Computed values

crystal	symmetry	theory	remark	result	expt.
FeGe₁₆Si₆O₄₄(PO₄)	P1	r2SCAN	the magnetic order is undecided	largest atom-resolved magnetic moment 3.71 μB	-
ordered TaTe₁.₅S₀.₅	P3̄m1	r2SCAN+rVV10	the magnetic order is undecided	largest atom-resolved magnetic moment 0.41 μB; magnetization 0.11 T; absolute DOS spin polarization at EF 35 %; energy gain of the FM state over the most stable alternative spin configuration 0.0 meV per magnetic atom	-
Ca5Pd2Ge	I4/mcm	r2SCAN	the magnetic order is undecided	largest atom-resolved magnetic moment 0.05 μB; magnetization 0.03 T; absolute DOS spin polarization at EF 22 %	-
Ca₃V₂H₄Si₂O₈	I4̄2d	r2SCAN	-	largest atom-resolved magnetic moment 1.33 μB; magnetization 0.00 T; energy gain of the FM state over the most stable alternative spin configuration -1 meV per magnetic atom	-
Na₃Ni₂O₆	C2/m	r2SCAN	the magnetic order is undecided	largest atom-resolved magnetic moment 0.16 μB; magnetization 0.10 T; absolute DOS spin polarization at EF 100 %; energy gain of the FM state over the most stable alternative spin configuration 0.8 meV per magnetic atom	-
Y2Co7	R-3m	r2SCAN	-	largest atom-resolved magnetic moment 1.88 μB; magnetization 0.92 T; absolute DOS spin polarization at EF 65 %; energy gain of the FM state over the most stable alternative spin configuration 29 meV per magnetic atom	Y2Co7 (phase not stated): saturation moment per atom 0.822 μB
NbMoO₄	P2₁	r2SCAN+rVV10	-	largest atom-resolved magnetic moment 0.41 μB; magnetization 0.00 T; energy gain of the FM state over the most stable alternative spin configuration -4 meV per magnetic atom	-
Ti₂BeAl	P4/mmm	r2SCAN	-	largest atom-resolved magnetic moment 0.66 μB; magnetization 0.35 T; absolute DOS spin polarization at EF 13 %; energy gain of the FM state over the most stable alternative spin configuration 5 meV per magnetic atom	-
Ir₃Te₆S₂	R3̄	r2SCAN	the magnetic order is undecided	largest atom-resolved magnetic moment 0.20 μB; magnetization 0.04 T; absolute DOS spin polarization at EF 3 %; energy gain of the FM state over the most stable alternative spin configuration 2 meV per magnetic atom	-
Rh₂InPb	Fm3̄m	r2SCAN	-	largest atom-resolved magnetic moment 0.32 μB; magnetization 0.11 T; absolute DOS spin polarization at EF 20 %; energy gain of the FM state over the most stable alternative spin configuration 6 meV per magnetic atom	-
Ba2Ti2Si2O	I4/mmm	r2SCAN	-	largest atom-resolved magnetic moment 0.25 μB; magnetization 0.03 T; absolute DOS spin polarization at EF 38 %; energy gain of the FM state over the most stable alternative spin configuration 10 meV per magnetic atom	-
UZrC₂	R3̄m	r2SCAN	-	largest atom-resolved magnetic moment 1.33 μB; magnetization 0.36 T	-
Ca₂Rh₂Hg	Immm	r2SCAN	the magnetic order is undecided	largest atom-resolved magnetic moment 0.15 μB; magnetization 0.03 T; absolute DOS spin polarization at EF 8 %; energy gain of the FM state over the most stable alternative spin configuration 0.0 meV per magnetic atom	-
Li2Fe3Ir8Al3	Pm-3m	r2SCAN	-	largest atom-resolved magnetic moment 3.34 μB; magnetization 0.69 T; absolute DOS spin polarization at EF 15 %; energy gain of the FM state over the most stable alternative spin configuration 68 meV per magnetic atom	-
Ni₈Cr₂O₁₁	P3̄	r2SCAN+U	-	largest atom-resolved magnetic moment 2.45 μB; magnetization 0.00 T; energy gain of the FM state over the most stable alternative spin configuration -85 meV per magnetic atom	-
CsSc₄FeOsTe₂	P4/mmm	r2SCAN	the magnetic order is undecided	largest atom-resolved magnetic moment 1.93 μB; magnetization 0.02 T; absolute DOS spin polarization at EF 21 %; energy gain of the FM state over the most stable alternative spin configuration 3 meV per magnetic atom	-
Ca₅LaCu₁₆Al₇	P4/mmm	r2SCAN	the magnetic order is undecided	largest atom-resolved magnetic moment 0.04 μB; magnetization 0.01 T; absolute DOS spin polarization at EF 3 %	-
TlSr₁₆Hf₇O₃₂	P2/m	r2SCAN	the magnetic order is undecided	largest atom-resolved magnetic moment 0.23 μB; magnetization 0.01 T; absolute DOS spin polarization at EF 99 %; energy gain of the FM state over the most stable alternative spin configuration 0.0 meV per magnetic atom	-
Cu₃Ta₄O₁₂	R32	r2SCAN	the magnetic order is undecided	largest atom-resolved magnetic moment 0.29 μB; magnetization 0.05 T; absolute DOS spin polarization at EF 100 %; energy gain of the FM state over the most stable alternative spin configuration 0.0 meV per magnetic atom	-
Co₂₇Ag₂₀Ge₂₅Si	P6̄2m	r2SCAN	the magnetic order is undecided	largest atom-resolved magnetic moment 1.66 μB; magnetization 0.00 T; absolute DOS spin polarization at EF 0.00 %; energy gain of the FM state over the most stable alternative spin configuration -1 meV per magnetic atom	-
CaCoC₂	Amm2	r2SCAN	-	largest atom-resolved magnetic moment 1.07 μB; magnetization 0.00 T; absolute DOS spin polarization at EF 0.00 %; energy gain of the FM state over the most stable alternative spin configuration -18 meV per magnetic atom	-
FeNb₂O₃	P4/mmm	PBEsol	-	largest atom-resolved magnetic moment 2.47 μB; magnetization 0.00 T; absolute DOS spin polarization at EF 0.00 %; energy gain of the FM state over the most stable alternative spin configuration -69 meV per magnetic atom	-
rutile VO₂	P4₂/mnm	r2SCAN	-	largest atom-resolved magnetic moment 0.89 μB; magnetization 0.40 T; absolute DOS spin polarization at EF 100 %; energy gain of the FM state over the most stable alternative spin configuration 20 meV per magnetic atom	-
Mg₃Mn₂Ti₅N₁₀	P2₁/m	r2SCAN	-	largest atom-resolved magnetic moment 3.45 μB; magnetization 0.00 T; absolute DOS spin polarization at EF 0.00 %; energy gain of the FM state over the most stable alternative spin configuration -17 meV per magnetic atom	-
CuAl₃O₆	P1̄	r2SCAN	-	largest atom-resolved magnetic moment 1.03 μB; magnetization 0.00 T; energy gain of the FM state over the most stable alternative spin configuration -3 meV per magnetic atom	-
CaMnAlO₄	Pnma	r2SCAN+U	-	largest atom-resolved magnetic moment 3.34 μB; magnetization 0.00 T; energy gain of the FM state over the most stable alternative spin configuration -38 meV per magnetic atom	-
FeCo₇Cu₂Te₂	P3̄m1	r2SCAN	the magnetic order is undecided	largest atom-resolved magnetic moment 3.02 μB; magnetization 1.10 T; absolute DOS spin polarization at EF 63 %; energy gain of the FM state over the most stable alternative spin configuration 0.0 meV per magnetic atom	-
Ce₆UO₁₂	R3̄	r2SCAN	the magnetic order is undecided	largest atom-resolved magnetic moment 0.94 μB; magnetization 0.23 T; absolute DOS spin polarization at EF 100 %; energy gain of the FM state over the most stable alternative spin configuration 2 meV per magnetic atom	-
Cu₅O₅N	P1̄	r2SCAN+U+rVV10	-	largest atom-resolved magnetic moment 0.65 μB; magnetization 0.00 T	-
Co₇IrAs₁₆O₄₈	C2/m	r2SCAN+U	the magnetic order is undecided	largest atom-resolved magnetic moment 2.67 μB; magnetization 0.03 T; energy gain of the FM state over the most stable alternative spin configuration -8 meV per magnetic atom	-
CuSi2O5	P21/c	r2SCAN+U+rVV10	-	largest atom-resolved magnetic moment 0.73 μB; magnetization 0.00 T; energy gain of the FM state over the most stable alternative spin configuration -11 meV per magnetic atom	-
La₇Pt₄Sn₂	I4cm	r2SCAN	-	largest atom-resolved magnetic moment 0.04 μB; magnetization 0.02 T; absolute DOS spin polarization at EF 1 %	-